## InGaZnO4 (amorphous, low density, 4.75 g/cm³), Ga atom (bonded to 4 O; 3.91 Å from the defect) at an O vacancy holding two H (charge 0; as two H on metals; the missing O was bonded to 2 In and 1 Ga; nearest metals Ga at 1.7 Å, In at 2.0 Å, In at 2.4 Å, Ga at 3.3 Å and Zn at 3.8 Å)
r²SCAN results
remark: not checked against measurements; a learned potential made the glass; with the core hole its sign may differ
Ga 1s binding energy shift in the initial-state approximation, relative to the Ga mean in the pristine film: 0.04 eV
initial-state chemical shift of the Ga 1s XPS binding energy from the same atom's defect-free value: 0.00 eV